Within revTPSS, AuCu3Sn4 [P2/m] (+3% uniaxial strain along [100]) (remark: doubtful: the k-mesh, or the interpolation on it, may be too coarse) is found to have a near-Fermi-level density of states (DOS, window half-width ≈ 0.2 eV) of 0.333 states/eV per atom. Ti<sub>2</sub>CN [P4/mmm] was studied in r²SCAN, where its near-Fermi-level density of states (DOS, window half-width ≈ 0.2 eV) equals 0.305 states/eV per atom and its mean magnitude of the group velocity on the Fermi surface equals 6.240 10⁵ m/s. Al<sub>2</sub>O<sub>3</sub> [R3m] (ε = +1.5% along [11-20], all other strain components zero) was studied in r²SCAN, where its computed E<sub>gap</sub> equals 4.6 eV. Measurements on unstrained Al2O3 (phase not stated) find a band gap of 8.7 eV. Within PBE, InAlO3 [R32] (R32 order with 75% unlike pairs) is found to have an atomic volume of 11 Å³ per atom.